Computed values

With GGA-PBEsol, we obtain for ZnMg2HgSeTe3 (Amm2) a heat of formation of -0.58 eV/atom.
Calculations on Hf2NbSb (P4/mmm) with r²SCAN (remark: without LO-TO splitting) yield a highest phonon wavenumber at q = 0 (without LO–TO splitting) of 205 1/cm.
Calculations on the Al-La-Y compound AlLa2Y (P4/mmm) (lattice fixed to that of MgLa2Y) with GGA-PBEsol yield a softest optical mode frequency at q = 0 (negative if unstable) of -35.21 1/cm.
With r²SCAN+D3(BJ), we obtain for sulphur trioxide (P21/c) (+3% shear deformation between [001] and [010]) (remark: without LO-TO splitting) a highest phonon wavenumber at q = 0 (without LO–TO splitting) of 1527 1/cm.
With r²SCAN, we obtain for In2Ga4Sb5P (Cm) a V/N of 29.2 A^3/atom.
Calculations on MoZrSe3Te (P3m1) with r²SCAN+rVV10 yield an a-axis length of 3.517 angstrom, a c of 13.46 angstrom, a mass per unit volume of 6.353 g cm⁻³, a ⟨dNN⟩ of 2.650 angstrom, a minimum first-shell coordination distance d_min of Mo of 2.580 angstrom and a longest Mo–X distance (X = first-shell neighbor) of 2.581 angstrom.
Calculations on MgCd3Hg2Te6 (magnesium cadmium mercury telluride) (P3m1) with r²SCAN yield a softest optical mode frequency at q = 0 (negative if unstable) of 16.39 1/cm.
With LAK, we obtain for the Pd-Mg compound Pd2Mg3 (P-3m1) a heat of formation of -0.46 eV/atom.